{"formula": "In2Ga4NP4As", "sg": "P1", "xc": "HSE06 hybrid DFT", "formation energy [eV per atom]": -0.35}
{"formula": "rhombohedral Zn7S2Se2Te3", "sg": "R3m, rhombohedral", "xc": "r2SCAN meta-GGA", "formation energy [eV per atom]": -0.71}
{"formula": "hexagonal Hf3TiC2N2", "sg": "P-6m2, hexagonal", "xc": "DFT (PBEsol)", "formation energy [eV per atom]": -1.24}
{"formula": "hexagonal YPd3Al2", "sg": "P6/mmm, hexagonal", "xc": "HSE06 hybrid DFT", "formation energy [eV per atom]": -1.04}
{"formula": "orthorhombic Ge3Si2C3", "sg": "Fmm2, orthorhombic", "xc": "DFT-LDA", "remark": "doubtful: it includes the strain energy of another functional's geometry", "formation energy [eV per atom]": 0.33}
{"formula": "cubic NbIrPb", "sg": "F-43m, cubic", "xc": "RPA@r2SCAN", "formation energy [eV per atom]": -0.23}
{"formula": "tetragonal HfTa2Nb3C6", "sg": "P4/mmm, tetragonal", "xc": "r2SCAN meta-GGA", "formation energy [eV per atom]": -0.79}
{"formula": "tetragonal CaRhAl4Si2", "sg": "P4/mmm, tetragonal", "xc": "SG4", "formation energy [eV per atom]": -0.53}